Computed values

* Cd4SSeTe2 (Pmm2, orthorhombic): PBEsol+D3 hole eff. mass (directional harmonic avg.) 0.134 m_e
* ilmenite lithium niobate, (11-20)-oriented surface, d_slab = 10.4 Å: DFT-PBEsol ionisation energy 7.10 eV
* PbSe2Ta (P-6m2, hexagonal), (11-20)-oriented surface, d_slab = 3.4 Å: PW91 workfunction 4.48 eV
* Ge5Si3 (P3m1, trigonal), Ga_{Ge} (site 2 of 5), 20% Ga substitution: DFT-PBEsol calculated gap between the highest occupied and lowest unoccupied levels 0.000 eV
* GeSb2SnTe5 (Cm, monoclinic): PW91 (remark: doubtful: it includes the strain energy of another functional's geometry) heat of formation -0.11 eV/atom
* In4SSe2Te (P3m1, trigonal), N_{S}, 1 of 4 replaced: PET-OMat-S+D3(BJ) (machine-learned potential) substitution energy 2.74 eV
* AgBaNiP2 (I-4m2, tetragonal): DFT (LDA) (remark: doubtful: it includes the strain energy of another functional's geometry) heat of formation -0.51 eV/atom
* Ag2Cu3Se4 (P-43m, cubic), Li_{Ag} (site 1 of 2), 1 of 8 replaced: DFT-PBEsol unit-cell edge length a 5.707 Å, mean dopant–neighbour distance over the 4 closest atoms 2.339 Å, volume change per atom -1.691 %
* AsKNaO6Ta (F-43m, cubic): DFT-PBE average volume per atom 11.5 A^3/atom
* GeSnTe2 (Cm, monoclinic), (010)-oriented surface, d_slab = 10.7 Å: DFT-PBEsol ionisation energy 4.50 eV
* GaO3Sc (C2/m, monoclinic): MACE-MPA-0+D3(BJ) (machine-learned potential) (remark: without LO-TO splitting) highest-frequency Γ mode without LO–TO splitting 700 cm-1
* SSeZr (P-3m1, trigonal), ultrathin sheet, 2 monolayers: hybrid DFT (HSE06) electron affinity (EA) 4.97 eV